Simulation summary

| Crystal | Space group | Functional | Remark | Formation energy [eV per atom] | expt. |
|---|---|---|---|---|---|
| wurtzite CdO | P63mc | DFT (r2SCAN) | - | -1.18 | CdO (NaCl structure, Fm-3m): formation enthalpy = -61 kcal/mol, or -1.32 eV/atom |
| Cd2 In1 K1 S2 Se2 | Fmm2 | rMS-RPBEl | doubtful: it relaxed to a cell whose proportions differ from the given one's by over 8% | -0.66 | - |
| Al1 Pt2 Rh1 | P4/mmm | optPBE-vdW | - | -0.61 | - |
| As3 Ga3 In3 P1 Sb2 | Cm | DFT (r2SCAN) | - | -0.30 | - |